Calculated properties

Crystal; Case; Method; Remark; Initial-state S 2p XPS shift produced by the defect at a single atomic site 3.7 Å from its center [eV]; Initial-state W 4f XPS shift produced by the defect at a single atomic site 3.8 Å from its center [eV]; Initial-state O 1s XPS shift produced by the defect at a single atomic site 3.9 Å from its center [eV]
amorphous HfO2 on monolayer WS2; "interstitial H (charge +1; 0.5 Å into the amorphous HfO2 from the interface; nearest its centre are H at 0.0 Å, O at 1.0 Å and O at 2.3 Å) in a stack"; PBEsol on HSE06+D3(BJ) geometries; "atoms' shifts narrowly missed their lab check; one small model of the interface"; 0.02; 0.10; 0.30